Simulation summary

| compound | space group | system | experiment | method | remark | result |
|---|---|---|---|---|---|---|
| CoRuTiW | P4mm, No. 99 | - | - | PET-OMat-S (machine-learned potential) | - | K$_0$ 211 GPa |
| PbWO5 | Amm2 | - | - | MACE-MPA-0 (machine-learned potential) | without LO-TO splitting | highest phonon wavenumber at q = 0 (without LO–TO splitting) 841 1/cm |
| RbCl (rubidium chloride) | Fm$\bar{3}$m, No. 225 | on the lattice of CsCl | unstrained RbCl (NaCl structure, Fm-3m): zone-centre TO phonon 124 cm⁻¹ (80 K, inelastic neutron scattering) | PBE | without LO-TO splitting | highest phonon wavenumber at q = 0 (without LO–TO splitting) 58 1/cm |
| CdCl$_2$ (cadmium dichloride) | R$\bar{3}$m, No. 166 | +1.5% biaxial strain in the (0001) plane | - | r²SCAN+D3(BJ) | - | energy relative to the unstrained structure 1.927 meV per atom; average in-plane stress (tensile positive) 1.010 GPa |